According to HSE06 + SOC, the interface of GaP0.0625As0.9375 with Ga0.875Al0.125As, coherently strained to (001)-oriented GaAs has a conduction band offset of Ga0.875Al0.125As with respect to GaP0.0625As0.9375 of 0.0361 eV, a valence band offset of GaP0.0625As0.9375 with respect to Ga0.875Al0.125As of 0.0486 eV, a calculated band gap of GaP0.0625As0.9375 of 1.35 eV and a calculated band gap of Ga0.875Al0.125As of 1.44 eV.